Computed values

crystal, space group, method, lowest zone-center optical phonon frequency (negative if imaginary) [cm⁻¹]
Zr4Fe2Pt2Bi3Sb, "C2, no. 5", r2SCAN meta-GGA, 77.04